Calculated properties

Crystal & System & Theory & Remark & net growth per cycle (GPC) of Ru at 200 °C [atoms/nm²] & net growth per cycle (GPC) of Ru at 300 °C [atoms/nm²] & net growth per cycle (GPC) of Ru at 400 °C [atoms/nm²] \\
\hline
thermal ALD of Ru on Ru(0001) from Ru(dmbd)(CO)3, then NH3, then H2 & doses: 10 Pa for 2 s then 100 Pa for 10 s then 100 Pa for 10 s, with 5 s purges, dmbd: 2,3-dimethylbutadiene & a mean-field microkinetic model on optB88-vdW//rev-vdW-DF2 (worse than guessing on published processes) & this model missed its lab check; the model has no sink for the precursor's carbon, so any that stays limits growth; self-limited growth, with solid C favoured & 0.51 & 1.9 & 2.5 \\